DFT results

Q: What does r2SCAN give for a suspended 0.44 nm diameter [001]-oriented nanowire of HfAl₃ (I4/mmm, No. 139) (D0_22, 8-atom repeat unit (Al₆Hf₂))?
A: The bond deficit of the ideal cut normalised to the bulk bond count (r_cut = 3.33 Å) is 58 % and the fraction of undercoordinated atoms in the ideal bulk-cut structure is 100 %.